According to r2SCAN, harmonic, the K-Au-Cd compound KAu3Cd4 (P4/mmm) has a r2SCAN rms vibrational amplitude of Au per Cartesian direction at 298 K of 0.138 angstrom. At the r2SCAN, harmonic level, Zr2Au (C2/m) (element: Au) shows a r2SCAN rms vibrational amplitude of Au per Cartesian direction at 298 K of 0.102 angstrom.